Simulation summary

When ordered ZnS0.75Te0.125Se0.125 in Pm is calculated with HSE06 (remark: doubtful: it includes the strain energy of another functional's geometry), the energy of mixing from Zn4S3Te and Zn4S3Se in the R3m structure is 1.522 meV/atom.
We ran PBEsol on Mn2TiS4(010) in C2/m (film thickness 8.2 Å) and found that its calculated band gap is 0.00 eV.
When CaSn2Te3 in P-3m1 is calculated with HSE06, the calculated smallest direct gap is 0.949 eV.
We ran PBEsol on a substitutional Mn impurity at the Fe site (site 2 of 4) in ordered Ta0.25Nb0.75Fe2 in R3m (substitution level 1/32) and found that its substitution energy is 0.03 eV.
We ran LDA on a neutral Al-on-Ir antisite in Hf2IrAl3 in P63/mmc (36-atom cell, from the pure elements) (remark: doubtful: it includes the strain energy of another functional's geometry) and found that its formation energy is 1.35 eV.
We ran r2SCAN on In2Te3(0001) in R-3c (film thickness 6.7 Å) and found that its electron affinity is 4.91 eV.
When a substitutional Zr impurity at the Ni site (8-fold site) in Ti3Ni4 in R-3 (12.5% Zr substitution) is calculated with PBEsol, the density of states within about 0.4 eV of the Fermi level is 1.048 states/eV per atom.
We ran HSE06 on a substitutional Gd impurity at the Zr site in scheelite ZrGeO4 (substitution level 1/4) and found that its calculated widest gap near the Fermi level is 5.212 eV, its calculated gap between filled and empty levels is 0.000 eV, its net spin moment of the cell is 6 μB and its largest spin moment on one atom is 6.840 μB.